Formula & Functional & Enthalpy of reaction at 298 K [eV] \\
\hline
reaction 2 MoOCl3(g) + Si2H6(g) → Mo(s) + MoO2Cl2(g) + 2 SiCl2(g) + 3 H2(g) & CCSD(T) with measured sublimation enthalpies & -0.94 \\